## SrMnI4 (I4_1/a)
r2SCAN+U+rVV10 results
total magnetic moment per atom: 0.00 μ_B/atom

## Cr3AlSi5 (C2)
GGA-PBE results
total magnetic moment per atom: 0.00 μ_B/atom

## KLa2I5 (I4/mcm)
HSE06+D3 results
total magnetic moment per atom: 0.00 μ_B/atom

## MnCl2 (Pnnm)
HSE06 hybrid DFT results
total magnetic moment per atom: 0.00 μ_B/atom

## LiSc4Sn3 (P-31m)
GGA-PBE results
total magnetic moment per atom: 0.00 μ_B/atom

## Al3O4F (Cc)
r2SCAN+rVV10 results
total magnetic moment per atom: 0.00 μ_B/atom

## CuFeInO4 (Cm)
r2SCAN+U results
total magnetic moment per atom: 0.00 μ_B/atom

## KBOS (Ima2)
r2SCAN+rVV10 results
total magnetic moment per atom: 0.00 μ_B/atom

## TaOsB (P-62m)
GGA-PBE results
total magnetic moment per atom: 0.00 μ_B/atom

## Bi2GeTe4 (R-3m)
r2SCAN meta-GGA results
total magnetic moment per atom: 0.00 μ_B/atom

## CuPuO2(OH)4·2H2O (P1)
r2SCAN+rVV10 results
total magnetic moment per atom: 0.00 μ_B/atom

## Co2Be7Si2 (P3m1)
GGA-PBE results
total magnetic moment per atom: 0.00 μ_B/atom

## RbLiMnO2 (P3m1)
r2SCAN meta-GGA results
total magnetic moment per atom: 0.00 μ_B/atom

## CsCaBi (P4/nmm)
HSE06 hybrid DFT results
total magnetic moment per atom: 0.00 μ_B/atom

## Ac2S3 (actinium sulfide) (Pnma)
r2SCAN+rVV10 results
total magnetic moment per atom: 0.00 μ_B/atom

## NaAgCl4 (P2_1/c)
HSEsol results
total magnetic moment per atom: 0.00 μ_B/atom

## elpasolite K2LiAlH6
GGA-PBE results
total magnetic moment per atom: 0.00 μ_B/atom

## CsCr2OS2 (Pmma)
r2SCAN meta-GGA results
total magnetic moment per atom: 0.00 μ_B/atom

## ScAl(SH)2S2 (P1)
r2SCAN+rVV10 results
total magnetic moment per atom: 0.00 μ_B/atom

## Li2ZnI4 (lithium zinc iodide) (I-4)
r2SCANh results
total magnetic moment per atom: 0.00 μ_B/atom

## Nb2Re (I4/mmm)
r2SCAN meta-GGA results
total magnetic moment per atom: 0.00 μ_B/atom

## Ta4Co5Si3 (Amm2)
r2SCAN meta-GGA results
total magnetic moment per atom: 0.07 μ_B/atom

## KZn2P2 (I4/mmm)
r2SCAN meta-GGA results
total magnetic moment per atom: 0.00 μ_B/atom

## SrMg3GeN4 (Cm)
r2SCAN meta-GGA results
total magnetic moment per atom: 0.00 μ_B/atom

## Tl3CoCl6 (P2_1/c)
r2SCAN+U results
total magnetic moment per atom: 0.21 μ_B/atom

## MoTcF7 (Cmmm)
r2SCAN+U results
total magnetic moment per atom: 0.00 μ_B/atom

## Mn3O8 (R-3m)
r2SCAN+U results
total magnetic moment per atom: 0.45 μ_B/atom

## BaCuNbSe4 (C2)
r2SCAN+rVV10 results
total magnetic moment per atom: 0.00 μ_B/atom

## Rb5BiCrO3 (P2_1/m)
r2SCAN meta-GGA results
total magnetic moment per atom: 0.00 μ_B/atom

## Ti4Nb5Cu (R-3m)
r2SCAN meta-GGA results
total magnetic moment per atom: 0.00 μ_B/atom

## Sr3Ru2O7F2 (P2/c)
r2SCAN meta-GGA results
total magnetic moment per atom: 0.00 μ_B/atom

## AcOI (actinium oxyiodide) (P4/nmm)
rev-vdW-DF2 results
total magnetic moment per atom: 0.00 μ_B/atom